{"formula": "ZnPdF6", "sg": "R-3, #148", "case": "point defect Pd_Zn", "xc": "r2SCAN with HSE06 band edges", "remark": "further charges may be stable", "unpaired electron number in the q = +2 state": 0.00, "unpaired electron number in the q = +1 state": 1, "unpaired electron number in the q = 0 state": 2}
{"formula": "CaIr2B2", "sg": "Fddd", "case": "(010) surface, ending in B over CaIr2", "xc": "r2SCAN", "azimuthally averaged tensile surface stress [N/m]": 2.4}
{"formula": "MgZnSi2P4(101) surface", "sg": "I-4, #82", "case": "top layer a half-occupied layer of P, then Mg, from the bulk band edges", "xc": "HSE06", "VBM depth below vacuum [eV]": 5.23}
{"formula": "V5SiC2(101) surface", "sg": "I4/mcm, #140", "case": "top layer V, then V and C", "xc": "r2SCAN", "work function [eV]": 3.66}
{"formula": "Ti(CO3)2(010) surface", "sg": "P21/c, #14", "case": "top layer O, then Ti, from the bulk band edges", "xc": "r2SCAN", "conduction band minimum below the vacuum level [eV]": 7.32}
{"formula": "In4As3P", "sg": "P-43m, #215", "case": "point defect V_P, defect formation energy minimized over growth conditions", "xc": "r2SCAN+rVV10 with HSE06 band edges", "remark": "further charges may be stable", "formation energy (EF = Eg/2) [eV]": 1.83}
{"formula": "Ba2SrMoO6", "sg": "C2/m", "case": "(11-1) surface, ending in O over SrMoO2, from the bulk band edges", "xc": "r2SCAN", "conduction band minimum below the vacuum level [eV]": 2.88}
{"formula": "Bi2In4S9", "sg": "P-3c1", "case": "S vacancy, site 12g at 0.03 0.38 0.92", "xc": "r2SCAN with HSE06 band edges", "(0/2+) thermodynamic transition level above the valence band edge [eV]": 1.27, "(0/2+) thermodynamic transition level below the conduction band edge [eV]": 0.68, "(2-/0) thermodynamic transition level above the valence band edge [eV]": 1.58, "(2-/0) thermodynamic transition level below the conduction band edge [eV]": 0.37}